formula  symmetry  system  theory  result
ErPdAs  F-43m  lattice fixed to that of ErPdSb  DFT-PBEsol  mean NN distance 2.820 angstrom; ⟨d⟩ from the As site to its 4 NNs 2.820 angstrom
Nb<sub>3</sub>WSi<sub>2</sub>C<sub>6</sub>  P3m1  shear strain of +3% between the [11-20] and [0001] directions  DFT-r2SCAN  mean NN distance 1.984 angstrom; smallest first-neighbour distance of carbon 1.891 angstrom; longest C–neighbour distance in the first coordination sphere 2.117 angstrom